Formula  Space group  Theory  ΔHf [eV/atom]
Cs2 F6 Pb1  P63mc, #186  r2SCAN+rVV10  -2.69
La2 O5 Pd2  P42/m, #84  PBE  -2.17
CsBaSb  P-62m  r2SCAN+rVV10  -0.93
caesium hexachloroniobate(V)  P63mc, #186  r2SCAN+rVV10  -1.83
Cu1 Pt1 Ti2  I4/mmm, #139  r2SCAN  -0.54
ThIn  I41/amd  r2SCAN  -0.39
Mn2 O6 Te1  P-31m, #162  PBE  -1.41
Sc2CoRh  Fm-3m  r2SCAN  -0.68